According to PET-MAD-S 1.6+D3(BJ) (machine-learned potential), a sheet of Bi2Sb2S3Te3 [P2/m] (1 layer) has an energy of cleavage of 0.31 J m-2.
At the PBEsol level, Pd5AuAs [P4/mmm] shows a mean density of states in a window of roughly ±0.4 eV centred on E_F of 0.544 states/eV per atom.